First-principles data

DFT (r2SCAN) run on CdMg3F8 (space group #65), +1.5% biaxial strain parallel to (100) finished: electron effective mass m* = 0.59 m₀
DFT (PBEsol) run on MgZn7S4Se4 (space group P3m1) finished: electron effective mass m* = 0.14 m₀
rev-vdW-DF2 run on RhTeCl (space group #12), sheared by +3.6% between the [001] and [010] axes finished: electron effective mass m* = 0.42 m₀
rev-vdW-DF2 run on Bi6S4Se2Te3 (space group #8) finished: electron effective mass m* = 0.14 m₀
HISS run on AlGaSb2 (space group #156) finished: electron effective mass m* = 0.12 m₀
r2SCAN+D3(BJ) run on C20H10N2 (space group #2) finished: electron effective mass m* = 3.05 m₀
DFT (PBEsol) run on CuK2C2O6 (space group #43), at p = 3 GPa (remark: doubtful) finished: electron effective mass m* = 7.79 m₀
TASK run on 2H-tungsten diselenide, sheared by +3.38% between the [11-20] and [1-100] axes (remark: doubtful) finished: electron effective mass m* = 0.55 m₀
r2SCAN+D3(BJ) run on C11H15CuCl2N2O2 (space group #1), at p = 2 GPa (remark: doubtful) finished: electron effective mass m* = 4.22 m₀
DFT (PBEsol) run on ZnCdTe2 (space group #115), [110] axis strained by +3%, remaining dimensions unchanged finished: electron effective mass m* = 0.06 m₀
GLLB-SC run on MoMgN2 (space group #194), [11-20] axis strained by +1%, remaining dimensions unchanged finished: electron effective mass m* = 0.57 m₀
rev-vdW-DF2 run on Ge2SeTe, sheet (remark: doubtful) finished: electron effective mass m* = 0.35 m₀
DFT (PBEsol) run on FeCaOTe (space group #63) (remark: doubtful) finished: electron effective mass m* = 2.32 m₀
AM05+U run on Zn2GeSn3O6 (space group #8) finished: electron effective mass m* = 0.60 m₀
v2-sregTM run on ZnPb2F6 (space group #139) finished: electron effective mass m* = 0.78 m₀
HSE06+D3 run on CISb (space group Pmmn) finished: electron effective mass m* = 0.75 m₀